According to DFT-PBE, In2PSb in P3m1 has a volume of 31.3 Å³/atom.

According to MACE-MPA-0 (machine-learned potential), lithium niobium bismuth oxide (Li₂NbBiO₆) in R3, no. 146 (+1% [0001] uniaxial strain) has a volume of 12.5 Å³/atom.